1. Cu4In2MgMn (No. 123): r2SCAN D(EF) 0.25 per eV per atom
2. CTa3 (No. 59): r2SCAN D(EF) 0.36 per eV per atom
3. C2GaIrV4 (No. 187): r2SCAN D(EF) 0.51 per eV per atom
4. Sc5Zr5Sn6 (Amm2): r2SCAN D(EF) 0.46 per eV per atom
5. AuIr2Ti2 (No. 127): r2SCAN D(EF) 0.51 per eV per atom
6. MgAu5Ge (P4/mmm): r2SCAN D(EF) 0.33 per eV per atom
7. CuP4 (No. 14): r2SCAN D(EF) 0.31 per eV per atom
8. Mn3Fe (Pmm2): r2SCAN D(EF) 0.61 per eV per atom
9. Tl3AgMn2Cl9 (P-3m1): r2SCAN+U+rVV10 D(EF) 0.13 per eV per atom
10. CNbScSn (No. 187): r2SCAN D(EF) 0.47 per eV per atom
11. CoCr2Se6Tl2 (No. 12): r2SCAN D(EF) 0.32 per eV per atom
12. TlCuZrTeS2 (Cmcm): r2SCAN+rVV10 D(EF) 0.070 per eV per atom
13. Ti2PdC (R-3m): r2SCAN D(EF) 0.67 per eV per atom
14. Ca2RhY (No. 38): r2SCAN+rVV10 D(EF) 0.58 per eV per atom
15. Ir2Si4Y3 (No. 12): r2SCAN D(EF) 0.55 per eV per atom
16. InMg2Pd3 (No. 164): r2SCAN D(EF) 0.34 per eV per atom